* InGaZnO4 in the amorphous state, O atom (bonded to 1 Ga and 3 Zn; to 2 In, 1 Ga and 1 Zn without the defect; 3.64 Å from the defect) at an O vacancy holding one H (charge +1; as H on metal; the missing O was bonded to 1 Ga and 2 Zn; nearest metals Zn at 1.9 Å, Zn at 2.1 Å, Ga at 2.1 Å, Zn at 2.8 Å and In at 3.3 Å): DFT (r2SCAN) (remark: not checked against measurements; a learned potential made the glass; includes a lasting rearrangement of the glass; without the cell's charged background, about 0.2 eV higher per unit of positive charge; with the core hole its sign may differ) initial-state O 1s binding-energy shift (relative to its element's mean in the defect-free film) 0.23 eV, initial-state O 1s binding-energy shift (relative to the same atom without the defect) -0.38 eV